1. Fr2MnCl4 [I4/mmm, No. 139], V_Mn×, relative to the pure elements, supercell of 28 atoms: HSE06 formation energy 4.98 eV
2. Mg4Sc5Au [P4/mmm, No. 123], V_Mg× (8-fold site), relative to the pure elements, supercell of 40 atoms: PBEsol formation energy 1.86 eV
3. TaNi6Ga [P-6m2, No. 187], O_i×, relative to the pure elements, supercell of 24 atoms: SOGGA (remark: doubtful: it includes the strain energy of another functional's geometry) formation energy -0.43 eV
4. AgCuAsO4 [I-4, No. 82], Cu_Ag×, relative to the pure elements, supercell of 28 atoms: PBEsol formation energy -0.07 eV
5. BiP [P2/m], neutral P vacancy, 32-atom cell, Bi-rich: PET-OMat-S (machine-learned potential) (remark: doubtful: it relaxed to a cell whose proportions differ from the given one's by over 8%) formation energy 1.30 eV
6. HfSSe [P3m1, No. 156], S_i×, relative to the pure elements, supercell of 45 atoms: LDA (remark: doubtful: it includes the strain energy of another functional's geometry) formation energy 0.47 eV
7. Ir2Al3 [P-3m1, No. 164], Al_i×, Al-rich environment, 45 atoms per supercell: SevenNet-0 (machine-learned potential) formation energy -0.64 eV
8. Zr3PbO8 [I-42m, No. 121], V_O× (3-fold site), relative to the pure elements, supercell of 24 atoms: PBEsol formation energy 2.05 eV
9. ordered Mg0.5Zn0.5Al2O4 [R3m, No. 160], V_Mg×, relative to the pure elements, supercell of 56 atoms: MS0 (remark: doubtful: it includes the strain energy of another functional's geometry) formation energy 8.35 eV
10. Y8SiAs4S3 [R-3m, No. 166], V_As× (site 1 of 2), relative to the pure elements, supercell of 32 atoms: r2SCAN formation energy 4.09 eV
11. Y3Ir2Pd [Cmmm, No. 65], Pd_Ir×, relative to the pure elements, supercell of 24 atoms: r²SCAN+SOC formation energy -0.17 eV
12. Pt5S4Se3Te3 [P1], neutral Pt vacancy (next to 2 S, 2 Se and 2 Te), 30-atom cell, from the pure elements: HSE06+D3(BJ) (remark: doubtful: it includes the strain energy of another functional's geometry) formation energy 2.72 eV
13. TiPt3Si6 [P3m1, No. 156], V_Si× (site 5 of 6), relative to the pure elements, supercell of 30 atoms: r2SCAN formation energy 0.94 eV
14. ordered CdSe0.75Te0.25 [Pm, No. 6], H_i×, relative to the pure elements, supercell of 32 atoms: PBEsol formation energy 1.71 eV
15. Sc2C3N6 [C2/m, No. 12], V_N× (site 2 of 3), relative to the pure elements, supercell of 33 atoms: r2SCAN formation energy 2.98 eV
16. MgHf12Al3 [P4/mmm], neutral Al-on-Hf antisite (site 2 of 5), 32-atom cell, from the pure elements: r2SCAN formation energy -0.41 eV
17. ZrVSe4 [P21], neutral Zr-on-V antisite, 24-atom cell, from the pure elements: PBEsol formation energy -2.06 eV
18. MoPd2 [I4/mmm], neutral Mo vacancy, 27-atom cell, Pd-rich: HSE06 (remark: doubtful: it includes the strain energy of another functional's geometry) formation energy 1.42 eV
19. Pt5Ag7 [Pm], neutral Ag vacancy (site 6 of 7), 36-atom cell, Ag-rich: r2SCAN formation energy 1.14 eV
20. PtNiSb4 [P2/m, No. 10], V_Ni×, relative to the pure elements, supercell of 24 atoms: BLYP (remark: doubtful: it includes the strain energy of another functional's geometry) formation energy 1.15 eV
21. VNi6In [P4/mmm, No. 123], N_i×, relative to the pure elements, supercell of 32 atoms: PET-MAD-S 1.6 (machine-learned potential) formation energy 0.23 eV
22. Ru2CoNi2Al5 [P4mm, No. 99], V_Co×, relative to the pure elements, supercell of 40 atoms: PET-OMat-S (machine-learned potential) formation energy 1.38 eV
23. YTe2 [P4/nmm, No. 129], N_i×, Y-rich environment, 24 atoms per supercell: PBEsol (remark: doubtful) formation energy 3.39 eV
24. orthorhombic SrGe2, V_Ge× (site 2 of 3), Ge-rich environment, 24 atoms per supercell: LDA (remark: doubtful: it includes the strain energy of another functional's geometry) formation energy 1.37 eV